{"formula": "reaction 11/3 Ni2Al3(s) + Ni(CO)4(g) → 4/3 Al2O3(s) + 25/3 NiAl(s) + 4 C(s)", "xc": "rev-vdW-DF2", "remark": "this method missed its lab check, putting depositions too far uphill", "electronic energy change of the reaction, ΔE [eV]": -15.42, "ΔG_rxn (200 °C, each gas at 1 bar) [eV]": -13.71, "ΔG_rxn (300 °C, each gas at 1 bar) [eV]": -13.37, "ΔG_rxn (400 °C, each gas at 1 bar) [eV]": -13.03}
{"formula": "amorphous InGaZnO_x (In/Ga/Zn molar ratio 2/3/1)", "case": "Ga atom (bonded to 4 O; 2.08 Å from the defect) at an O vacancy with one H 3.9 Å away (charge -1; as H on metal; the missing O was bonded to 1 In, 2 Ga and 1 Zn; the metals nearest to the vacant site are Zn at 1.5 Å, Ga at 1.8 Å, Ga at 2.1 Å, Zn at 2.6 Å and In at 3.6 Å)", "xc": "LAK on r²SCAN geometries", "remark": "such values missed their lab check; a learned potential made the glass; metals trap two of the electrons, and in HSE06 such forms are almost never as stable as charge +1; the sign means little, as η is near 1", "C_Q (e²qQ/h) of ⁷¹Ga [MHz]": -25.4}